- amorphous InGaZnO4 (cooled at 270 K/ps), Ga atom (neighbours O at 1.80, 1.88 and 1.89 Å; H at 1.61 Å; nearest metal Zn at 2.88 Å; 1.61 Å from the defect) at an O vacancy holding one H (charge +1; as H on metal; the missing O was bonded to 1 In and 2 Ga; nearest metals Ga at 1.8 Å, Ga at 2.0 Å, In at 2.5 Å, In at 3.2 Å and Zn at 3.2 Å): r²SCAN (remark: such values missed their lab check; a learned potential made the glass; includes a lasting rearrangement of the glass) ⁷¹Ga quadrupolar coupling constant C_Q -6.4 MHz, quadrupole asymmetry parameter η 0.37